According to hybrid DFT (HSE06), a Fe-on-Ga substitution in gallium nitride (charge -1, spin 2, about Cs symmetry, nucleus: Ga with 4 N at 1.90 to 1.97 Å, 3.18 Å from the atom with the most spin) (remark: the isotropic part lacks core polarization) has a ⁶⁹Ga principal hyperfine coupling constant (smallest in magnitude) of 7.14 MHz, a ⁶⁹Ga A-tensor eigenvalue of intermediate magnitude of 8.18 MHz and a principal value of A(⁶⁹Ga) with the greatest magnitude of 9.79 MHz.